amorphous Ga-Zn oxide (Ga:Zn = 1:2), Zn atom (bonded to 4 O; 3.21 Å from the defect) at an O vacancy holding one H (charge -1; as H on metal; the missing O was bonded to 1 Ga and 3 Zn; nearest metals Zn at 1.8 Å, Zn at 1.9 Å, Zn at 1.9 Å, Ga at 2.3 Å and Zn at 3.2 Å) by r2SCAN (remark: such values missed their lab check; a learned potential made the glass; metals trap two of the electrons, and in HSE06 such forms are almost never as stable as charge +1) → quadrupole coupling C_Q of ⁶⁷Zn -30.2 MHz, field-gradient asymmetry η 0.80
a-InGaZnO (In:Ga:Zn = 1:1:4), Zn atom (bonded to 4 O; 3.70 Å from the defect) at an O vacancy holding one H (charge +1; as H on metal; the missing O was bonded to 1 Ga and 2 Zn; nearest metals Ga at 1.8 Å, Zn at 2.1 Å, Zn at 2.8 Å, Zn at 3.2 Å and Zn at 3.3 Å) by HSE06 on r²SCAN geometries (remark: such values missed their lab check; a learned potential made the glass) → quadrupole coupling C_Q of ⁶⁷Zn -17.9 MHz
amorphous gallium zinc oxide with an atomic Ga:Zn ratio of 5:1, Zn atom (bonded to 5 O; 3.95 Å from the defect) at interstitial H (charge +1; as a hydroxyl; nearest metals Ga at 2.3 Å, Ga at 2.4 Å, Ga at 2.7 Å, Ga at 2.9 Å and Ga at 3.0 Å) by HSE06 on r²SCAN geometries (remark: such values missed their lab check; a learned potential made the glass) → quadrupole coupling C_Q of ⁶⁷Zn 15.6 MHz
a-InGaZnO4 (cooling rate 3 K/ps), Zn atom (bonded to 4 O; 3.65 Å from the defect) at an O vacancy with one H 2.4 Å away (charge -1; as H on metal; the missing O was bonded to 2 Ga and 1 Zn; the metals nearest to the vacant site are Zn at 1.4 Å, Ga at 1.4 Å, Ga at 2.0 Å, Zn at 3.4 Å and Zn at 3.7 Å) by LAK on r²SCAN geometries (remark: such values missed their lab check; a learned potential made the glass; it may ionize in a larger cell; metals trap two of the electrons, and in HSE06 such forms are almost never as stable as charge +1) → quadrupole coupling C_Q of ⁶⁷Zn 28.1 MHz
a-InGaZnO (In:Ga:Zn = 1:3:2), Zn atom (bonded to 4 O; 3.31 Å from the defect) at an O vacancy (charge 0; the missing O was bonded to 1 In and 2 Ga; nearest metals Ga at 1.8 Å, In at 1.8 Å, Ga at 2.8 Å, Ga at 3.3 Å and Zn at 3.3 Å) by HSE06 on r²SCAN geometries (remark: such values missed their lab check; a learned potential made the glass) → quadrupole coupling C_Q of ⁶⁷Zn 22.9 MHz
amorphous In-Ga-Zn oxide (In:Ga:Zn = 2:1:1), Zn atom (bonded to 4 O; 3.19 Å from the defect) at an O vacancy with one H 2.3 Å away (charge -1; as H on metal; the missing O was bonded to 1 In and 2 Ga; the metals nearest to the vacant site are Ga at 1.7 Å, In at 1.7 Å, Ga at 2.2 Å, Zn at 3.2 Å and In at 3.2 Å) by HSE06 on r²SCAN geometries (remark: such values missed their lab check; a learned potential made the glass; it may ionize in a larger cell; metals trap two of the electrons, and in HSE06 such forms are almost never as stable as charge +1; the sign means little, as η is near 1) → quadrupole coupling C_Q of ⁶⁷Zn -27.0 MHz
amorphous Ga-Zn oxide (Ga:Zn = 1:1), Zn atom (bonded to 4 O; 3.70 Å from the defect) at interstitial H (charge +1; as a hydroxyl; nearest metals Zn at 2.3 Å, Zn at 2.3 Å, Ga at 2.4 Å, Zn at 2.5 Å and Ga at 3.0 Å) by LAK on r²SCAN geometries (remark: such values missed their lab check; a learned potential made the glass) → quadrupole coupling C_Q of ⁶⁷Zn 22.9 MHz
amorphous In-Zn oxide (In:Zn = 1:2), Zn atom (neighbours O at 1.88, 1.92, 2.03 and 2.06 Å; nearest metal Zn at 2.82 Å; 2.57 Å from the defect) at interstitial H (charge +1; as a hydroxyl; nearest metals Zn at 2.3 Å, Zn at 2.4 Å, In at 2.5 Å, Zn at 2.5 Å and Zn at 2.6 Å) by r2SCAN (remark: such values missed their lab check; a learned potential made the glass) → quadrupole coupling C_Q of ⁶⁷Zn -28.0 MHz, field-gradient asymmetry η 0.28